DFT results

We ran r2SCAN on Sc2CrB6 (Pbam) and found that its real part of the dielectric function at 633 nm is 6.6 and its imaginary part of the dielectric constant at a wavelength of 633 nm is 16. When Pb$_{2}$Cu(BO$_{3}$)$_{2}$ (P2$_{1}$/c) is calculated with r²SCAN+U, the net magnetization is 0.1 μB/atom. We ran r2SCAN on SrRh$_{2}$B$_{2}$ (Fddd) and found that its NN Rh–B separation is 2.10 angstrom and its NN Sr–Rh separation is 3.07 angstrom. When K$_{2}$Mn$_{3}$Br$_{8}$ (C2/m) is calculated with r²SCAN+U+rVV10, the average electron effective mass is 0.98 m₀. When Rb$_{2}$RhNp$_{3}$O$_{12}$ (P$\bar{1}$) is calculated with r²SCAN shifted to the HSE06 gap, the index of refraction at 42° to the b-axis for a wavelength of 589 nm is 2.19, the refractive index n for 589 nm light polarised at 24° to the c axis is 2.23 and the refractive index n at 49° from [100] (λ = 589 nm) is 2.25. When argutite (germanium dioxide) is calculated with r²SCAN + SOC, the SOC-induced valence-band spin splitting is 0.00 meV, the valence-band spin-splitting coefficient α is 0.00 eV Å, the conduction-band spin splitting is 0.00 meV and the conduction-band spin-splitting constant α is 0.00 eV Å. We ran r2SCAN on KAg$_{3}$O$_{2}$ (Ibam) and found that its average electron effective mass is 1.10 m₀. We ran r2SCAN on Ca$_{5}$Pt$_{2}$Au (I4/mcm) and found that its σ$_{abs}$/V for a small spherical nanoparticle in water at λ = 400–700 nm is 35 μm²/μm³ and its σ$_{abs}$/V for a small spherical nanoparticle in water at λ = 700–1350 nm is 6.7 μm²/μm³. We ran r2SCAN on SrSnIrO$_{6}$ (P$\bar{3}$1c) and found that its electron mass m* in the basal (ab) plane is 1.6 m₀ and its c-axis electron effective mass is 8.1 m₀. We ran r2SCAN on Ni$_{12}$AlSb$_{3}$ (P4/mmm) and found that its real part of the dielectric function at 633 nm is -12 and its imaginary part of the dielectric constant at a wavelength of 633 nm is 23. When CsLiCeTe$_{3}$ (P2$_{1}$/m) is calculated with r²SCAN+rVV10, the density-of-states mass of conduction electrons is 28 m₀, the N$_{c}$ at 300 K is 3.7e+21 cm^-3, the energy offset of the second conduction band from the first is 0.00 eV, the m$_{h}$* is 3.4 m₀, the hole density-of-states effective mass is 4.4 m₀ and the N$_{V}$ (300 K) is 2.3e+20 cm^-3. When Rb$_{4}$OBr$_{2}$ (I4/mmm) is calculated with r²SCAN+rVV10, the computed band gap is 0.8 eV. We ran r2SCAN on Ca$_{10}$(PO$_{4}$)$_{6}$Se (P$\bar{3}$) and found that its non-SOC r2SCAN band gap is 4.19 eV. When RbKCaH$_{4}$ (I4mm) is calculated with r2SCAN, the average volume per atom is 20 Å³/atom. When NbAuZnAl (Pmmm) is calculated with r2SCAN, the σ$_{abs}$/V for a small spherical nanoparticle in water at λ = 400–700 nm is 13 μm²/μm³ and the σ$_{abs}$/V for a small spherical nanoparticle in water at λ = 700–1350 nm is 7.7 μm²/μm³. We ran r²SCAN shifted to the HSE06 gap on NaLuPdO3 (C2/m) and found that its computed absorption threshold measured from the band-gap energy is 0.53 eV, its photon energy at which the direct absorption coefficient reaches 10 μm⁻¹ is 3.20 eV, its α$_{direct}$ at λ = 589 nm is 0.00 per μm and its ideal solar cell efficiency η (thickness L = 0.5 μm, direct absorption) is 7.0 %. We ran r2SCAN on CuGaSnS$_{4}$ (I$\bar{4}$) and found that its single-crystal elastic constant C11 is 64.2 GPa, its single-crystal elastic constant C12 is 30.0 GPa, its single-crystal elastic constant C13 is 36.9 GPa, its single-crystal elastic constant C33 is 71.0 GPa, its single-crystal elastic constant C44 is 37.0 GPa and its single-crystal elastic constant C66 is 34.5 GPa. We ran r2SCAN on PbCu3V2O8Cl2 (Ibam) and found that its splitting between the top valence band and the next same-spin band is 0.05 eV. When PdV$_{2}$S$_{5}$ (C2/m) is calculated with r2SCAN, the NN Pd–S separation is 2.32 angstrom and the NN V–S separation is 2.34 angstrom. When TiCr$_{2}$Mn$_{3}$ (P4/mmm) is calculated with r2SCAN, the absorptive part of the interband relative permittivity at 3 eV is 16 and the absorptive part of the interband relative permittivity at 5 eV is 10. When gamma-aluminum hydride is calculated with r2SCAN, the ratio of bulk modulus to shear modulus is 1.46, the speed of longitudinal sound waves is 8.28 km s⁻¹, the transverse wave speed c$_{T}$ is 4.96 km s⁻¹, the Debye sound velocity v$_{D}$ is 5.48 km s⁻¹, the Debye temperature is 772 K and the minimum lattice thermal conductivity κ$_{min}$ is 2.3 W/mK. When MnPt$_{9}$Sn$_{2}$ (P4/mmm) is calculated with r2SCAN, the average volume per atom is 16 Å³/atom. When Cu$_{4}$Ag$_{2}$Au$_{5}$ (C2/m) is calculated with r2SCAN, the ΔE$_{f}$ is 0.0 eV atom⁻¹. We ran r²SCAN+U on Cs$_{2}$RbPuF$_{6}$ (Fm$\bar{3}$m) and found that its Pu magnetic moment is 4.35 μ_B. We ran r²SCAN+rVV10 on ordered Zr$_{0.75}$Ti$_{0.25}$S$_{2}$ (R$\bar{3}$m) and found that its electron mass m* in the basal (ab) plane is 0.58 m₀ and its c-axis electron effective mass is 1.6 m₀. When 3R-molybdenum diselenide is calculated with r²SCAN+rVV10, the VB1–VB2 splitting is 1.57 eV. When Y$_{6}$Ir$_{5}$Au (Cmmm) is calculated with r2SCAN, the net magnetization is 0.1 μB/atom. We ran r²SCAN+rVV10 on C13H10N4O4 (P-1) and found that its VB1–VB2 splitting is 0.01 eV. When Ca2Bi3 (Immm) is calculated with r²SCAN+rVV10, the average QTAIM atomic volume of Ca is 15.9 Å^3 and the average QTAIM atomic volume of Bi is 42.4 Å^3. When C$_{14}$H$_{32}$Gd$_{2}$O$_{28}$ (P$\bar{1}$) is calculated with r²SCAN+rVV10, the net magnetization is 0.1 μB/atom. When Pd$_{9}$InSb$_{2}$ (P4/mmm) is calculated with r2SCAN, the DOS(E$_{F}$) (with SOC) is 0.34 per eV per atom. When Cu2NbGe (P4/mmm) is calculated with r2SCAN, the Ge 4p PDOS per atom integrated over occupied states is 3.0 and the centroid of the occupied Ge 4p PDOS (E$_{F}$ = 0) is -4.06 eV.